Calculated properties

MACE-MPA-0 (machine-learned potential) predicts that Nb3TaC4 in Imm2 has an energy of formation of -0.2 eV per atom.

SevenNet-l3i5 (machine-learned potential) gives Al2Nb5C3 in R-3m an energy of formation of -0.6 eV per atom.

PBEsol predicts that ZrTaCN in R3m has an energy of formation of -1.3 eV per atom.

PBEsol gives ZnHgS2 in P3m1 an energy of formation of -0.5 eV per atom.

PBE gives TiSiO4 in Pmc21 an energy of formation of -2.9 eV per atom.

PET-OMat-S (machine-learned potential) gives InAl5P4As2 in Cm an energy of formation of -0.5 eV per atom.

SevenNet-0 (machine-learned potential) gives AlBNSb in P3m1 an energy of formation of -0.2 eV per atom.

PBE predicts that icosahedral boron arsenide (B6As) has an energy of formation of -0.2 eV per atom.